DFT results

Q: What does DFT (PBEsol) give for rock-salt MgO (-1% (001) biaxial strain)?
A: The bulk modulus is 166 GPa.
As measured, unstrained MgO (Fm-3m) has a bulk modulus of 160.3 GPa (ground-state structure, not zinc-blende).

Q: What does PET-OMAD-S (machine-learned potential) give for cubic ordered Zn₀.₇₅Cd₀.₂₅Te (space group P-43m, No. 215)?
A: The bulk modulus is 47 GPa.